Be3ZnSe4 in P-43m, at 10 GPa
functional: MACE-MPA-0 (machine-learned potential)
volume per atom: 17 Å^3/atom

orthorhombic BaPtInSn₂ in Imm2, (001) biaxial strain, ε = -1.6%
functional: HSE06
volume per atom: 27 Å^3/atom

Cd5S3Se2 in I-4m2
functional: HSE06
volume per atom: 27 Å^3/atom

tetragonal Ta₂CrFe in P4/mmm
functional: SevenNet-0 (machine-learned potential)
volume per atom: 14 Å^3/atom